Computed values

r2SCAN meta-GGA gives a neutral O-site vacancy (VO) (next to 3 Al and 1 Zn) in Zn2InAl3O8 (No. 166) (relative to the pure elements, supercell of 28 atoms) an energy of formation of 6.43 eV. vdW-DF-cx gives BaIr2In9 (P6/mmm) a DOS within ~0.4 eV of EF of 0.269 states/eV per atom. HSE12s predicts that a Sn-for-Ge substitution (SnGe) in TaGe (No. 198) (1 of 16 replaced) has a DOS within ~0.4 eV of EF of 0.276 states/eV per atom. r2SCAN meta-GGA predicts that PdAg4Sn (No. 12) has a formation energy of -0.07 eV atom⁻¹. r2SCAN meta-GGA gives a Mg-for-Si substitution (MgSi) (site 3 of 5) in SiGe (No. 25) (1 of 16 replaced) a cell parameter a of 3.914 angstrom, a b of 15.92 angstrom, a unit-cell parameter c of 5.589 angstrom, an average distance from the dopant site to its 4 nearest neighbors of 2.619 angstrom and a relative change in volume per atom of 1.924 %. r2SCAN meta-GGA predicts that In3Ga2As5 (No. 5) has a formation energy of -0.41 eV atom⁻¹. DFT (PBEsol) predicts that GaB2As2Sb (No. 44) has a wavenumber of the lowest-lying optical phonon at the Brillouin zone centre (negative if imaginary) of 68.49 cm-1. MS1 predicts that V substituting for Nb in NbAs2 (C2/m) (1 in 16) has a calculated energy of the lowest unoccupied state relative to the highest occupied state of 0.000 eV. PBEsol+DMFT gives MnWPtNi (Pmmm) a largest lasting magnetic moment of any d shell in the paramagnetic regime of 1.035 μ_B, a maximum instantaneous local moment of a d shell of 2.222 μ_B and a quasiparticle mass enhancement factor m*/mb of 1.918. BLYP gives a substitutional Ge atom (GeAg) in Ag (1 of 27 replaced) (remark: doubtful) a DOS within ~0.4 eV of EF of 0.274 states/eV per atom. PET-MAD-S 1.6 (machine-learned potential) predicts that Rb2InBiBr5Cl (No. 1) has a highest Γ-point phonon frequency of the simulation cell of 186.3 cm-1 and an alloy formation enthalpy from the R3 parent compounds Rb2InBiCl6 and Rb2InBiBr6 of -0.324 meV per atom. DFT-LDA predicts that Zr4Co7Ge6 (No. 229) has a DOS within ~0.4 eV of EF of 0.574 states/eV per atom.